Simulation summary

crystal; symmetry; system; functional; remark; result
Ni₄AgIn; F-43m, No. 216; neutral Ag on the In site, 24-atom cell; SOGGA; -; "density of states within about 0.4 eV of the Fermi level 1.079 states/eV per atom; spin polarisation near the Fermi level -6.98 %; largest spin moment on one atom 0.093 μB"
YPtAg₂; I4/mmm, No. 139; Mg substituting for Ag, 1 in 18; PBEsol; -; density of states within about 0.4 eV of the Fermi level 0.304 states/eV per atom
Pt₉AuCu₂; P4/mmm, No. 123; neutral vacant Au site, 48-atom cell; HSE06; -; density of states within about 0.4 eV of the Fermi level 0.614 states/eV per atom
Sr₃HfNb₂O₉; P4/mmm, No. 123; neutral vacant O site (site 2 of 4), 30-atom cell; AM05; -; density of states within about 0.4 eV of the Fermi level 0.212 states/eV per atom
Fe₅Ga₃; Cmmm, No. 65; -; PBEsol; -; "density of states within about 0.4 eV of the Fermi level 0.861 states/eV per atom; spin polarisation near the Fermi level -55.89 %; shear modulus (Hill average) 63.73 GPa; Young's modulus (Hill average) 170.0 GPa; largest spin moment on one atom 2.089 μB; Poisson's ratio (Hill average) 0.334"
TiMoC; R3m, No. 160; -; HISS; -; density of states within about 0.4 eV of the Fermi level 0.446 states/eV per atom
NbMoNi14; P4/mmm; Co substituting for Ni (site 2 of 5), 1 in 28; PBEsol; -; "density of states within about 0.4 eV of the Fermi level 1.291 states/eV per atom; spin polarisation near the Fermi level -27.78 %; net spin moment of the cell 6.372 μB; largest spin moment on one atom 1.892 μB"
L12 Ni3Ge; Pm-3m; Li substituting for Ge, 1 in 8; r²SCAN+rVV10; -; "density of states within about 0.4 eV of the Fermi level 0.593 states/eV per atom; spin polarisation near the Fermi level -33.62 %; net spin moment of the cell 4.509 μB; largest spin moment on one atom 0.261 μB"
TiPdGe; P-62m, No. 189; Pb substituting for Ge (next to 6 Pd and 3 Ti), 16.7% Pb; PBEsol; doubtful: the average over energy may be far from the value at the Fermi level itself, and can even change the other way; density of states within about 0.4 eV of the Fermi level 0.646 states/eV per atom
Pt₇Ge; Fm-3m, No. 225; neutral vacant Ge site, 32-atom cell; WC; -; density of states within about 0.4 eV of the Fermi level 1.032 states/eV per atom
Sc2AuAl3; R-3m; -; r²SCAN+SOC; -; density of states within about 0.4 eV of the Fermi level 0.647 states/eV per atom
RuCu₅; C2/m, No. 12; -; HSE06; -; density of states within about 0.4 eV of the Fermi level 0.306 states/eV per atom
CuAu-type NiPt; -; Zn substituting for Ni, 1 in 16; r2SCAN; -; "density of states within about 0.4 eV of the Fermi level 0.991 states/eV per atom; spin polarisation near the Fermi level -59.20 %; net spin moment of the cell 19.43 μB; largest spin moment on one atom 1.022 μB"
La4PtSeS2; P2/m; neutral La vacancy (next to 1 Pt, 3 S and 2 Se), 32-atom cell; GAM; -; density of states within about 0.4 eV of the Fermi level 1.240 states/eV per atom
ordered HfSe₁.₈Te₀.₂; P3m1, No. 156; Br substituting for Se (site 1 of 9), 1 in 27; r2SCAN; -; density of states within about 0.4 eV of the Fermi level 0.213 states/eV per atom
BaIrRh₂In₄; C2/m, No. 12; -; r2SCAN; -; density of states within about 0.4 eV of the Fermi level 0.529 states/eV per atom